[r2SCAN] L10 FeNi (remark: doubtful: the cell and its end members may not have kept one structure): mixing enthalpy (reference states: Ni and Fe, both in space group Fm-3m) = -477.4 meV per atom